Computed values

formula & symmetry & case & method & remark & result \\
\hline
CoNi2Zn & R-3m & (10-10) surface, 3.6 Å film & PBEsol+DMFT & - & maximum PM-phase persistent d-shell moment 1.826 Bohr magnetons; largest instantaneous d-shell moment m_inst 1.948 Bohr magnetons \\
CaPtSi & P213 & (001) surface, 9.5 Å film & r²SCAN+SOC & - & E_vac − EF 3.8 eV \\
cubic Y2O3 & Ia-3 & Au substituting for Y (site 1 of 2), 1 in 16 & MACE-MPA-0 (machine-learned potential) & - & substitution energy 10.0 eV \\
monoclinic Mg2Cd3HgS6 & Cm & neutral point defect V_S (next to 3 Cd and 1 Mg), 36-atom simulation cell, with respect to the elemental phases & N12 & doubtful: it includes the strain energy of another functional's geometry & formation enthalpy 2.8 eV \\